{"compound": "rhombohedral BeSiP2", "space_group": "#160", "method": "vdW-DF-cx", "atomic volume [Å^3/atom]": 16.9}
{"compound": "Al", "system": "(0001) film, about 12 Å thick, with Fe for the outermost Al", "method": "WC", "total magnetic moment per atom [μB/atom]": 1.00}
{"compound": "tetragonal CeO2(100) surface", "space_group": "#141", "system": "film thickness 8.5 Å", "method": "HSE06", "theoretical Eg [eV]": 3.50, "measured": "bulk CeO2 (Fm-3m): band gap = 3.2 eV (bulk)"}
{"compound": "hexagonal ZnAu", "space_group": "#194", "system": "neutral Zn-site vacancy (V_{Zn}), 32 atoms/cell", "method": "WC", "remark": "doubtful: the k-mesh, or the interpolation on it, may be too coarse", "DOS within ~0.4 eV of EF [states/eV per atom]": 0.257}
{"compound": "hexagonal WHfN2(11-20) surface", "space_group": "#187", "system": "film thickness 4.4 Å", "method": "SevenNet-l3i5 (machine-learned potential)", "γ_surf [J m⁻²]": 1.78}
{"compound": "orthorhombic W2TeMoO12", "space_group": "#47", "method": "MACE-MPA-0 (machine-learned potential)", "atomic volume [Å^3/atom]": 14.3}
{"compound": "monoclinic Sc2O3(100) surface", "space_group": "#12", "system": "film thickness 5.6 Å", "method": "MACE-MPA-0 (machine-learned potential)", "γ_surf [J m⁻²]": 0.89}
{"compound": "rhombohedral GeSi5N8", "space_group": "#166", "system": "neutral N self-interstitial (N_{i}), 28 atoms/cell", "method": "r²SCAN", "M_tot per cell [μB]": 1, "largest single-site spin moment (m_max) [μB]": 0.320}
{"compound": "WP2", "space_group": "C2/m", "system": "(100) surface, 14.8 Å film", "method": "PBE", "remark": "doubtful: it includes the strain energy of another functional's geometry", "γ_surf [J m⁻²]": 1.51}
{"compound": "K2NiO2", "space_group": "I4/mmm", "method": "HSE06", "total magnetic moment per atom [μB/atom]": 0.40}
{"compound": "WMoC", "space_group": "P21212", "system": "(001) surface, 18.1 Å film", "method": "PBE", "work function [eV]": 4.34}
{"compound": "H2CrO2", "space_group": "Cmc21", "system": "sheet, 1 layer", "method": "LDA+U", "remark": "not the ground state", "largest single-site spin moment (m_max) [μB]": 3.716}
{"compound": "cubic BiIn(110) surface", "space_group": "#216", "system": "film thickness 4.8 Å", "method": "PBE", "γ_surf [J m⁻²]": 0.22}
{"compound": "monoclinic GeSi2N4", "space_group": "#6", "system": "neutral Si-site vacancy (V_{Si}) (site 3 of 4), 28 atoms/cell", "method": "PBEsol", "mean outward relaxation of the nearest neighbours around the defect [Å]": 0.117, "largest host-atom relaxation distance [Å]": 0.166}
{"compound": "monoclinic Zr2Hf3N5", "space_group": "#12", "system": "neutral N-site vacancy (V_{N}) (next to 3 Hf and 3 Zr), 30 atoms/cell", "method": "r²SCAN", "mean outward relaxation of the nearest neighbours around the defect [Å]": 0.040, "largest host-atom relaxation distance [Å]": 0.051}
{"compound": "trigonal ZrTi2CN2", "space_group": "#156", "method": "PET-OMat-S (machine-learned potential)", "remark": "without LO-TO splitting", "highest phonon wavenumber at q = 0 (without LO–TO splitting) [cm⁻¹]": 621}